TM predicts that Zn₂RuSc₂ (space group #139) has a volume of 16.7 Å³/atom. PBEsol predicts that CdInAsTe (space group R3m) has a lowest optical phonon at the zone centre (negative if imaginary) of 32.53 cm⁻¹.